Ti-Ga compound Ti3Ga (I4/mmm, #139); WC+SOC; density of states N(E) averaged over approximately EF ± 0.2 eV: 0.960 states/eV per atom; average Fermi velocity: 2.510 10⁵ m/s